Formula  Space group  System  Theory  G [GPa]  E [GPa]
MoCr2Si6  C222  -  r²SCAN  168  399
Ir2S3  Pbcn  -  r²SCAN  107  269
NaTlHg2F6  R3  -  r2SCAN+rVV10  20  55
LiBaAs  P63/mmc  -  r²SCAN  29  70
Na2La2Sb2O  I4/mmm  -  r2SCAN+rVV10  37  92
Pr3Sm2Au4  P63/mcm  -  r²SCAN  11  31
GdAuSi  P-6m2  -  r²SCAN  50  128
ThAsSe  P4/nmm  -  r2SCAN+rVV10  46  119
Al4CO4  I-4  -  r²SCAN  68.6  176
LiBe2BO4  I-42m  -  r²SCAN  138  339
Cu3Be2B2S7  C2  -  GGA-PBE  53  135
Ti2CO  R-3m  -  GGA-PBE  132  330
CaGeB3  C2/m  -  GGA-PBE  64  160
Ni3O4  Fd-3m  -  GGA-PBE  50  138
TiCrB  P-62m  no spin  r²SCAN  106  277
Os2VAl  Fm-3m  -  r²SCAN  163  413
Rb3CuAu2Bi2  C2/m  -  r2SCAN+rVV10  9.7  25.2
DyNiB4  Cmmm  -  GGA-PBE  147  354
Zn2AlSi2N5  P21  -  GGA-PBE  116  289
Tb3Hf2B10  P6/mmm  -  GGA-PBE  182.7  417
YAuCd  P-62m  -  r²SCAN  25  70
CsMnCu3Au4  Cm  -  r²SCAN  17  48
V4CP3  P63/mmc  -  r²SCAN  148  359
KB6  Pm-3m  -  r²SCAN  113  267